First-principles data

When Nb1 S4 Tl3 (I-43m) is measured, the optical gap is 2.5 eV (optical transmittance edge).
Task: estimate the PBEsol+DMFT result for Nb1 S4 Tl3 (space group I$\bar{4}$3m).
Answer: calculated band gap 2.54 eV

Task: estimate the rVV10 result for As1 C1 Mo1 Ti1 (space group P$\bar{6}$m2).
Answer: volume per atom 13.6 Å³/atom

Task: estimate the r2SCAN result for Cu2InAlOSe3 (space group P1) (remark: without LO-TO splitting).
Answer: highest phonon wavenumber at q = 0 (without LO–TO splitting) 670 cm^-1

Task: estimate the HISS result for Cr1 Mo3 V4 (space group Fmmm).
Answer: DOS near E$_F$ (about ±0.2 eV) 0.623 states/eV per atom